Simulation summary

With hybrid DFT (HSE06), we obtain for Ra2CaPtO6 (space group Fm-3m) a mean density of states in a window of roughly ±0.4 eV centred on EF of 0.614 states/eV per atom.